one Mo atom on free-standing monolayer 1T-HfS2 with one S vacancy in the upper face, where it lands from below
functional: r²SCAN+rVV10
remark: this method missed its lab check
height above the mid-plane of the sheet: -1.90 Å

RuAl (Pm-3m), one N atom captured by the Al monovacancy, N coordinated by 1 Al and 4 Ru, one Ru displaced from its lattice site onto the Al sublattice
functional: DFT (r2SCAN)
Bader charge on N: -1.31 e
N Bader volume: 9.4 Å^3

bare Mo(110), reaction [C5H7O2]* + Ru(tmm)(CO)3 → [C5H7O2]Ru(tmm)(CO)2* + CO (Ru(tmm)(CO)3 = tricarbonyl(trimethylenemethane)ruthenium) at a full inhibitor layer of acetylacetone (enol) (bound by Hacac → C5H7O2* + ½ H2; 3.3 per nm²), 1.54 nm² cell
functional: r²SCAN+rVV10
remark: an unconfirmed saddle
Ru–O distance between the reacting atoms in the transition state: 2.78 Å
Ru–C distance between the reacting atoms in the transition state: 2.68 Å

CaZrO3 (perovskite), (111) film, -2% epitaxial strain, P21/c structure
functional: DFT-LDA
remark: not checked against measurements
strain-induced energy change ΔE from the zero-stress state: 35.5 meV per formula unit
mean in-plane stress (positive for tension): -4.8 GPa